Simulation summary

Compound	System	Functional	net μ_spin per cell [μ_B]	Highest spin magnetic moment among all atomic sites [μ_B]
portlandite (CaH2O2)	neutral H vacancy defect, supercell of 70 atoms	DFT (r2SCAN)	1	0.890